Calculated properties

LaIn(AsO4)2 (I-4, No. 82)
functional: r2SCAN meta-GGA
bulk modulus B0: 145 GPa

SrLaRh5As2 (P4/mmm, No. 123)
functional: r2SCAN meta-GGA
bulk modulus B0: 96 GPa

LaCu2Zn3 (P6/mmm, No. 191)
functional: r2SCAN meta-GGA
bulk modulus B0: 93 GPa

CaYZn2Al2 (P-3m1, No. 164)
functional: r2SCAN meta-GGA
bulk modulus B0: 56 GPa